Simulation summary

## MoS2, Mo knock-on, 2H polytype (6 S neighbours), 150-atom box at 0 K on the r2SCAN+rVV10 lattice, knock-on velocity parallel to [0.69 0.31 -1 -0.51], 31° from head-on at a bonded neighbour, clearing the S atom 2.1 Å ahead by 1.2 Å, single 24.8 eV knock-on run
r²SCAN molecular dynamics results
number of vacant Mo sites left: 1
number of vacant S sites left: 0.00
number of atoms left out of place (interstitial, shifted or on another element's site): 1
number of atoms that took a like atom's site: 0.00
final distance of the struck atom from its site: 3.0 Å